Ni3Cu3Ga2 in Pmmm, #47 was studied in r²SCAN, where its formation energy equals -0.22 eV per atom.
Within LDA (VWN), 2H-YCuO2 (-4.5% biaxial strain in the (0001) plane) (remark: doubtful) is found to have a hole mass (harmonic mean over directions) of 1.601 m_e.
Within MACE-MPA-0 (machine-learned potential), CdYPd5AsP in P4mm, #99 (remark: without LO-TO splitting) is found to have a highest zone-center phonon of 298 cm⁻¹.
perovskite potassium tantalate (started as P4mm) was studied in PBEsol, where its shear modulus (Hill average) equals 128.9 GPa, its Young's modulus (Hill average) equals 319.5 GPa, its elastic constant C11 equals 456.0 GPa, its elastic constant C12 equals 78.13 GPa and its elastic constant C44 equals 99.41 GPa. When it is measured, the shear modulus is 124 GPa, the Young's modulus is 316 GPa, the C11 is 393.6 GPa, the C12 is 103 GPa (cubic, single crystal, 298 K) and the C44 is 107.1 GPa.
MoCr2Ge in Ama2, #40 was studied in vdW-DF2, where its computed band gap equals 0.00 eV.
C2H6Te2 in P212121, #19 was studied in rVV10, where its volume equals 14.1 Å³ per atom.
pyrochlore Lu2Pt2O7 (-1.2% biaxial strain in the (111) plane) was studied in HSE06, where its computed band gap equals 3.31 eV.
CdHg2S2Se in R3m, #160 was studied in r²SCAN, where its elastic constant C44 equals 12.10 GPa, its Poisson's ratio (Hill average) equals 0.379, its longitudinal speed of sound in a polycrystal equals 3.342 km/s, its transverse speed of sound in a polycrystal equals 1.475 km/s and its elastic Debye temperature equals 165.1 K.
RuAsS in P21, #4 was studied in HSE06 (remark: doubtful: it includes the strain energy of another functional's geometry), where its formation energy equals -0.70 eV per atom.
Within r²SCAN, WSi7C8 in P3m1, #156 is found to have a formation energy of -0.20 eV per atom.
Mg5RhAg in P4/mmm, #123 was studied in AM05, where its computed band gap equals 0.00 eV.
Within EAM (force field), FeCo4Pd in P6/mmm, #191 is found to have an elastic constant C44 of 23.18 GPa, a Poisson's ratio (Hill average) of 0.369, a longitudinal speed of sound in a polycrystal of 5.108 km/s, a transverse speed of sound in a polycrystal of 2.323 km/s and an elastic Debye temperature of 340.8 K.